Simulation summary

| crystal | space group | case | functional | EA [eV] |
|---|---|---|---|---|
| Ga2Al3P2As3(100) surface | Imm2, no. 44 | 4.0 Å thick layer | PBEsol | 3.9 |
| SnPtS4 | C2/m | sheet, 1 layer | LDA | 5.0 |